Calculated properties

crystal & case & functional & remark & log10 uptake rate on Ru(0001) minus log10 uptake rate on SiO$_2$ at 150 °C \\
\hline
bare Ru(0001) surface relative to amorphous SiO$_2$ with 4.1 OH nm⁻² & initial uptake of tetrakis(dimethylamido)titanium after the inhibitor acetic acid (100 Pa; a layer with a one-molecule gap in each cell wherever it stays), precursor pressure at the surface 10 Pa & transition-state theory on rev-vdW-DF2//r²SCAN+rVV10 (no better than guessing on published processes) & this method missed its lab check on sticking probabilities; first steps on ideal surfaces, not a film's selectivity; one patch of a glass that a learned potential made; the slab has a lower form; this approach missed its lab check on selectivity; uptake on Ru(0001) is rough; uptake on SiO2 is rough & -19.7 \\